Computed values

With DFT (r2SCAN), we obtain for Au2Pt2La (Immm, No. 71) a computed E_gap of 0.00 eV.
With DFT-PBEsol, we obtain for PbSn3Li2Cl10 (P1, No. 1) a computed E_gap of 2.51 eV.
Calculations on HfFe2Ni3 (Imm2) with DFT (LDA) yield a computed E_gap of 0.00 eV.
Calculations on GaInLa2 (110) (Fm-3m, No. 225) (10.8-Å-thick slab) with HSE12 yield a computed E_gap of 0.00 eV.
Calculations on a (11-20) film of MnCuGa (about 8 Å thick, with Ag for the outermost Cu) with HISS yield a computed E_gap of 0.00 eV.
With r²SCAN+D3(BJ), we obtain for BiSeBr (P63mc, No. 186) a computed E_gap of 1.59 eV. When BiSeBr (Pnma) is measured, the optical gap is 1.54 eV (light polarised E perpendicular to c).
Calculations on the (010) surface of InGa2BAs4 (Cm) (7.8 Å film) with HSE03 yield a computed E_gap of 1.29 eV.
With r²SCAN+rVV10, we obtain for Ru4NbTi3 (110) (P4/mmm, No. 123) (6.5-Å-thick slab) a computed E_gap of 0.00 eV.
Calculations on Pb4MgSe5 (110) (C2/m, No. 12) (12.0-Å-thick slab) with HSEsol yield a computed E_gap of 1.71 eV.
Calculations on In3CuRh2La3 (10-10) (P-62m, No. 189) (6.5-Å-thick slab) with DFT-PBEsol yield a computed E_gap of 0.00 eV.
With DFT-PBEsol, we obtain for CsRbAg6Te4 (C2/m) a computed E_gap of 1.53 eV.
Calculations on the (110) surface of InNiGe (F-43m) (4.2 Å film) with PBEsol+DMFT yield a computed E_gap of 0.00 eV.